Calculated properties

Formula; Space group; Theory; Total magnetic moment per atom [Bohr magnetons per atom]
AgBiTe₂; Fdd2, no. 43; r²SCAN+D4; 0.0
SrPd2As2; P4/mmm; r²SCAN+rVV10; 0.0
Nb₆V₇; R3̄m, no. 166; DFT (PBE); 0.0
BiClO₂Sr; I4mm, no. 107; hybrid DFT (HSE06); 0.0
LiInSnTe4; I-4; r²SCAN+rVV10; 0.0
Ba3AgCuO5; C2/c; DFT (r2SCAN); 0.0
O₈SrV₂Zr; I4̄, no. 82; DFT (r2SCAN); 0.0
F₆K₂LiTl; I4/m, no. 87; DFT (r2SCAN); 0.0
La2Cd3Sn3O12; P1; DFT (r2SCAN); 0.0
In₄S₄Sn; Pa3̄, no. 205; r²SCAN+rVV10; 0.0
Pb2Al2O5; C2/c; DFT (r2SCAN); 0.0
SeSn; Ama2, no. 40; r²SCAN+rVV10; 0.0